DFT results

formula & space group & system & method & remark & result \\
\hline
polar o-ZrO2 co-doped on the cation sublattice with Ge (3.12%) and Ce (3.12%) & - & stress-free, one quasi-random Zr30GeCeO64 cell, uniform polarization reversal with oxygen crossing the cation planes, through Pbcm & HSE06 on r2SCAN+rVV10 geometries & - & calculated E_gap (at the transition state) 4.00 eV \\
3R-MoS2 & R3m & Sc on Mo's site & r2SCAN+rVV10 with HSE06 band edges & a charge may not be stable; this method missed its lab check & lowest thermodynamically stable charge state -3 e \\